At the r²SCAN level, interstitial O paired with F sitting off-centre in the Ru vacancy in ruthenium (Ru) (space group P63/mmc, #194) (96-site supercell, 3.36 Å apart, sharing no host neighbours, F beside 3 Ru, O beside 4 Ru) shows a minimum O-Ru distance of 1.89 angstrom.